- ZnGeAsP (Cc), temperature: 600, bands: hse06, carriers: electrons, doping: 19: r²SCAN's bands fitted to HSE06's (with spin-orbit coupling) band gap of the bands used, in HSE06 with spin-orbit coupling 1.57 eV
- ThRu3C(221) slab (Pm-3m): r²SCAN work function 3.9 eV